Calculated properties

The reaction PH2* → PH* + H* (decomposition of an adsorbed fragment; the group's H moves to a surface Si atom that is two bonds from its site, and its P atom bonds to a surface Si atom that is two bonds from its site) at the two atoms of one dimer (Si-PH2 and Si-H) on Si(001)-(2×1), bare except at the reaction site (2.36 nm² cell) was studied in r2SCAN+rVV10 (remark: a bare dimer is flat rather than buckled in some state; its electronic state is in doubt), where its zero-point correction to ΔE_rxn equals 0.00 eV.